First-principles data

A neutral gallium self-interstitial in orthorhombic B1 Ga1 P2 in #26 (32-atom supercell, referenced to the pure elements) was studied in r²SCAN, where its energy of formation equals 3.93 eV.